DFT results

DFT (PBEsol) run on Cs2NbCl4I2 (1 0 0) in I4/mmm, 15.4 Å slab finished: density of states within about 0.2 eV of the Fermi energy = 1.198 states/eV per atom
DFT-LDA run on Co2PtSi2 (1 0 0) in P4/mbm, 6.6 Å slab finished: density of states within about 0.2 eV of the Fermi energy = 0.835 states/eV per atom, degree of spin polarisation around E_F = -10.28 %, maximum local spin moment = 0.599 μB
r2SCAN+D3(BJ) run on TiSnTaS6 in Cm, nanosheet, 2 layers thick finished: density of states within about 0.2 eV of the Fermi energy = 0.285 states/eV per atom
DFT (PBEsol) run on Zr2AgIn in P4/mmm, (110) surface, 4.4 Å film finished: density of states within about 0.2 eV of the Fermi energy = 1.565 states/eV per atom
DFT (PBEsol) run on VZnGa2 in I-4m2 finished: density of states within about 0.2 eV of the Fermi energy = 0.491 states/eV per atom, average Fermi velocity = 3.700 10⁵ m/s, arithmetic mean of the Voigt and Reuss shear moduli = 79.80 GPa, isotropic Young's modulus in the Voigt–Reuss–Hill (VRH) scheme = 198.4 GPa, elastic modulus C11 = 211.0 GPa, elastic modulus C12 = 131.1 GPa
DFT (PBEsol) run on WRu3Si2 (1 1 0) in P4/mmm, 8.1 Å slab (remark: doubtful) finished: density of states within about 0.2 eV of the Fermi energy = 0.526 states/eV per atom
vdW-DF-cx run on FePtNi in C2 finished: density of states within about 0.2 eV of the Fermi energy = 0.785 states/eV per atom, degree of spin polarisation around E_F = -49.87 %, maximum local spin moment = 2.938 μB
DFT (PBEsol) run on ZrNiGe (1 0 0) in Pnma, 6.5 Å slab finished: density of states within about 0.2 eV of the Fermi energy = 0.703 states/eV per atom
DFT (PBEsol) run on SrCa2Zn3 (1 1 0) in P4/mmm, 7.8 Å slab finished: density of states within about 0.2 eV of the Fermi energy = 0.874 states/eV per atom
DFT (PBEsol) run on TiPd2Sn, (100)-oriented film, film thickness ca. 8 Å, Miller indices {110} in the underlying tetragonal lattice, Pt substitution at the outermost Pd positions finished: density of states within about 0.2 eV of the Fermi energy = 0.968 states/eV per atom
rev-vdW-DF2 run on LaPtGe2 (0 0 1) in Cmcm, 11.0 Å slab finished: density of states within about 0.2 eV of the Fermi energy = 0.549 states/eV per atom
DFT (PBEsol) run on LaIrAl3 (1 0 0) in I4mm, 4.3 Å slab finished: density of states within about 0.2 eV of the Fermi energy = 0.749 states/eV per atom
DFT-LDA run on ScNiSn in F-43m, (110) surface, 6.5 Å film finished: density of states within about 0.2 eV of the Fermi energy = 0.998 states/eV per atom
HSE06 hybrid DFT run on La4CoTe2 (1 0 0) in I4/mmm, 9.7 Å slab finished: density of states within about 0.2 eV of the Fermi energy = 0.727 states/eV per atom
HSE12 run on La2Au4Ag3 (0 0 1) in Fmmm, 7.2 Å slab (remark: doubtful) finished: density of states within about 0.2 eV of the Fermi energy = 0.359 states/eV per atom
r2SCAN meta-GGA run on La2Y2Ge2O (1 0 0) in I4/mmm, 6.8 Å slab finished: density of states within about 0.2 eV of the Fermi energy = 0.903 states/eV per atom